{"formula": "MgHgBeS3", "sg": "P3m1", "xc": "PBEsol", "lowest optical phonon at the zone centre (negative if imaginary) [cm⁻¹]": 38.70}
{"formula": "silica", "sg": "I4_1/amd", "xc": "PBEsol", "lowest optical phonon at the zone centre (negative if imaginary) [cm⁻¹]": -29.05, "mean electronic relative permittivity": 1.890, "long-wavelength refractive index (mean over directions)": 1.375, "birefringence (extraordinary less ordinary index)": -0.003, "experiment": "SiO2 (amorphous): electronic permittivity = 2.098 (extrapolated from visible refractive index, refractive index dispersion); SiO2 (quartz, P3121): refractive index = 1.5418 (at 656.3 nm, 293 K), size of the birefringence = 0.009 (approximate value)"}
{"formula": "BaMg2Ni3", "sg": "P4/mmm", "xc": "PBEsol", "lowest optical phonon at the zone centre (negative if imaginary) [cm⁻¹]": 49.32}
{"formula": "Ti6Ga2S", "sg": "Fm-3m", "xc": "MACE-MPA-0 (machine-learned potential)", "lowest optical phonon at the zone centre (negative if imaginary) [cm⁻¹]": 55.73}
{"formula": "Rb2TeCl4Br2", "sg": "I4/mmm", "xc": "PBEsol", "lowest optical phonon at the zone centre (negative if imaginary) [cm⁻¹]": -30.53, "mean electronic relative permittivity": 3.683, "long-wavelength refractive index (mean over directions)": 1.919, "birefringence (extraordinary less ordinary index)": 0.117}
{"formula": "ordered Al0.25Ga0.75As0.25Sb0.75", "sg": "P3m1", "xc": "PET-OMat-S (machine-learned potential)", "lowest optical phonon at the zone centre (negative if imaginary) [cm⁻¹]": 36.12}
{"formula": "VNi", "sg": "P4/mmm", "xc": "HISS", "lowest optical phonon at the zone centre (negative if imaginary) [cm⁻¹]": 201.6}
{"formula": "wurtzite zinc sulphide", "case": "started as wurtzite", "xc": "PBEsol", "lowest optical phonon at the zone centre (negative if imaginary) [cm⁻¹]": 69.08, "mean electronic relative permittivity": 6.023, "long-wavelength refractive index (mean over directions)": 2.454, "birefringence (extraordinary less ordinary index)": 0.025, "experiment": "ZnS (phase not stated): electronic permittivity = 5.2, refractive index = 2.356 (Ag-activated); ZnS (wurtzite, P63mc): size of the birefringence = 0.02"}
{"formula": "ordered Hg0.125Mg0.875S0.75Se0.25", "sg": "P3m1", "xc": "PET-OMat-S (machine-learned potential)", "lowest optical phonon at the zone centre (negative if imaginary) [cm⁻¹]": 22.07}
{"formula": "indium selenide bromide", "sg": "P6_3mc", "xc": "rev-vdW-DF2", "lowest optical phonon at the zone centre (negative if imaginary) [cm⁻¹]": 18.63}
{"formula": "LaRuFeSi2", "sg": "I-4m2", "xc": "PBEsol", "lowest optical phonon at the zone centre (negative if imaginary) [cm⁻¹]": 136.7}
{"formula": "SrAu2P2", "sg": "I4/mmm", "xc": "PET-OMat-S (machine-learned potential)", "lowest optical phonon at the zone centre (negative if imaginary) [cm⁻¹]": -69.20}
{"formula": "CrIr2Sn", "sg": "Fm-3m", "xc": "r2SCAN", "lowest optical phonon at the zone centre (negative if imaginary) [cm⁻¹]": 111.2}
{"formula": "InAl5NSb5", "sg": "P3m1", "xc": "MACE-MPA-0 (machine-learned potential)", "lowest optical phonon at the zone centre (negative if imaginary) [cm⁻¹]": -178.0}
{"formula": "Fe6CoSi7", "sg": "P4/mmm", "xc": "PBEsol", "lowest optical phonon at the zone centre (negative if imaginary) [cm⁻¹]": 69.54}
{"formula": "Sn5Ge2C3", "sg": "R3m", "xc": "MACE-MPA-0 (machine-learned potential)", "lowest optical phonon at the zone centre (negative if imaginary) [cm⁻¹]": 16.78}
{"formula": "HgCd6S3Se4", "sg": "R3m", "xc": "PET-OMAD-S (machine-learned potential)", "lowest optical phonon at the zone centre (negative if imaginary) [cm⁻¹]": -53.29}
{"formula": "SrY2Cl8", "sg": "P4/mmm", "xc": "PBEsol", "lowest optical phonon at the zone centre (negative if imaginary) [cm⁻¹]": -51.49}
{"formula": "XeF2", "sg": "I4/mmm", "case": "at 4 GPa", "xc": "rVV10", "lowest optical phonon at the zone centre (negative if imaginary) [cm⁻¹]": 171.3}
{"formula": "HfZr4Hg", "sg": "P4/mmm", "xc": "PET-OMat-S (machine-learned potential)", "lowest optical phonon at the zone centre (negative if imaginary) [cm⁻¹]": 48.33}
{"formula": "HfNb2Cu", "sg": "P4/mmm", "xc": "r2SCAN", "lowest optical phonon at the zone centre (negative if imaginary) [cm⁻¹]": 82.81}
{"formula": "GeSb2Se4", "sg": "I-4m2", "xc": "optB88-vdW", "lowest optical phonon at the zone centre (negative if imaginary) [cm⁻¹]": -133.6}
{"formula": "BaMnO3", "sg": "P-3m1", "xc": "SevenNet-0 (machine-learned potential)", "remark": "not the ground state", "lowest optical phonon at the zone centre (negative if imaginary) [cm⁻¹]": 60.22}
{"formula": "Cu3Bi", "sg": "I4/mmm", "xc": "LDA", "lowest optical phonon at the zone centre (negative if imaginary) [cm⁻¹]": 36.64}